Simulation summary

gaseous [AlBr3]2, name: aluminium tribromide dimer
functional: ωB97M-V//ωB97X-D3(BJ)
Br 4p character of the added electron's orbital after structural rearrangement of the anion: 50 %
Al 3p character of the added electron's orbital after structural rearrangement of the anion: 23 %
Al 3s character of the added electron's orbital after structural rearrangement of the anion: 16 %
attached-electron orbital fraction outside the space of occupied free-atom shells at the rearranged anion geometry: 10 %
root-mean-square radius of the orbital occupied by the excess electron in the rearranged anion: 2.4 Å